DFT results

crystal; symmetry; case; method; remark; result; lab value
BaPbFeBiO6; F-43m; -; PBE; -; volume 15 Å³ per atom; -
AuAg3In2; P-6m2; under 4 GPa; PBEsol; -; change in volume -3.477 %; -
CdHgZn2Se4; P3m1; biaxially strained by +2% in the (11-20) plane; RPBE; -; "energy relative to the unstrained cell 4.755 meV/atom; mean in-plane stress, positive in tension 1.367 GPa"; -
cadmium diphosphate (Cd2P2O7); C2/m; -; PET-MAD-S 1.6 (machine-learned potential); -; lowest optical phonon at the zone centre (negative if imaginary) 69.95 cm⁻¹; -
ZrPtS2Te2; -; atomically thin sheet; RPBE; doubtful; ionization potential 4.5 eV; -
HfGeTi2O8; Pmm2; -; optB88-vdW; -; calculated smallest direct gap 2.246 eV; -
NbZrCrN3; P3m1; -; PBE; -; "density of states within about 0.4 eV of the Fermi level 0.390 states/eV per atom; largest spin moment on one atom 2.049 μB"; -
NiHI; P63/mmc; +1.5% uniaxial strain along [0001]; PBE; doubtful; density of states within about 0.2 eV of the Fermi level 0.486 states/eV per atom; -
Ga3PAs2; P3m1; +2.25% shear, axes [1-100] and [0001]; HSE06@PBE; -; calculated smallest direct gap 1.562 eV; -
Mn3Co3Pt2; P4mm; +2.4% strain applied along the [110] axis; PBE; not the ground state; calculated band gap 0.0 eV; -
FeCoB2; P2_1/m; biaxially strained by +0.8% in the (001) plane; PET-OMat-S (machine-learned potential); -; "energy relative to the unstrained cell 1.450 meV/atom; mean in-plane stress, positive in tension 3.692 GPa"; -
Ag6AlBi; Pmm2; +1.5% strain applied along the [010] axis; PBE; -; "lattice constant a 4.693 Å; lattice constant b 6.626 Å; lattice constant c 4.970 Å; density 9.487 g/cm³; mean distance to the nearest neighbour 2.876 Å; shortest distance from Al to its first shell of neighbours 2.858 Å"; -
orthorhombic palladium monosilicide; -; biaxially strained by +0.75% in the (001) plane; PET-OMat-S (machine-learned potential); -; "energy relative to the unstrained cell 0.920 meV/atom; mean in-plane stress, positive in tension 1.334 GPa"; -
CoPdPt2Ni4; Pmmm; -; LDA; doubtful; net magnetic moment 0.6 μB per atom; -
NiCu; C2/m; -1.2% strain applied along the [010] axis; CHGNet 0.3.0 (machine-learned potential); -; volume 11 Å³ per atom; -
Ga2NAs; R3m; +1.5% uniaxial strain along [1-100]; MACE-MPA-0 (machine-learned potential); -; volume 17 Å³ per atom; -
K2MoAgBr6; Fm-3m; -; PBEsol; -; formation energy -1.0 eV per atom; -
ideal β-cristobalite germanium oxide; -; biaxially strained by +2% in the (110) plane; AM05; -; "energy relative to the unstrained cell 8.492 meV/atom; mean in-plane stress, positive in tension 3.170 GPa"; -
ordered Hf0.5Ti0.5B; Pmc2_1; biaxially strained by -1.5% in the (001) plane; PBE; -; "density of states within about 0.2 eV of the Fermi level 0.488 states/eV per atom; energy relative to the unstrained cell 7.590 meV/atom; mean in-plane stress, positive in tension -7.147 GPa"; -
Ca2Zn3Si; R-3m; -; PBE; -; density of states within about 0.2 eV of the Fermi level 0.476 states/eV per atom; -
ordered MnSe0.75Te0.25; -; atomically thin sheet, +0.75% uniaxial strain along the shortest lattice vector; WC; -; net magnetic moment 0.7 μB per atom; -
ZrSSe; -; atomically thin sheet; HSE06@PBE; -; calculated band gap 1.7 eV; -
CaSnO2; P4mm; -; PET-OMat-S (machine-learned potential); -; elastic constant C44 1.14 GPa; -
BaGeSi; R3m; -; PBE; -; "density of states within about 0.2 eV of the Fermi level 0.254 states/eV per atom; mean Fermi velocity 3.760 10⁵ m/s"; -
NbRu4MoC6; P-6m2; -; PBEsol; -; volume 10 Å³ per atom; -
InGaAsSb; R3m; at 4 GPa; PET-OMat-S (machine-learned potential); -; lowest optical phonon at the zone centre (negative if imaginary) 33.35 cm⁻¹; -
monoclinic hafnium dioxide; P2_1/c; biaxially strained by +2% in the (001) plane; HSE06@PBE; -; calculated band gap 5.8 eV; unstrained HfO2 (monoclinic, P21/c): band gap 5.8 eV
Ag2CuSn; P3m1; under 2.5 GPa; r²SCAN; -; "lattice constant a 3.041 Å; lattice constant c 8.796 Å; density 9.384 g/cm³; mean distance to the nearest neighbour 2.722 Å; shortest distance from Ag to its first shell of neighbours 2.651 Å; longest distance from Ag to its first shell of neighbours 3.041 Å"; -
cubic perovskite SrCoO3; Pm-3m; -2% biaxial strain in the (001) plane; rSCAN; -; "density of states within about 0.2 eV of the Fermi level 0.587 states/eV per atom; spin polarisation near the Fermi level -70.62 %; largest spin moment on one atom 2.103 μB; energy relative to the unstrained cell 4.089 meV/atom; mean in-plane stress, positive in tension -4.024 GPa"; SrCoO3 (cubic perovskite, Pm-3m): ordered moment 2.5 μB (single crystal, for Co, high-pressure synthesis)
PbCd5SeTe5; P3m1; -; PBE; -; "lattice constant a 4.639 Å; lattice constant c 23.76 Å; density 5.573 g/cm³; mean distance to the nearest neighbour 2.846 Å"; -
SnGeSi10; Cm; -3% biaxial strain in the (100) plane, other dimensions held; r²SCAN; -; calculated smallest direct gap 0.918 eV; -
BiSb5Se9; -; sheet, +2.4% uniaxial strain in its plane, at right angles to a shortest lattice vector, other dimensions held; HSE06@PBE; -; ionization potential 5.7 eV; -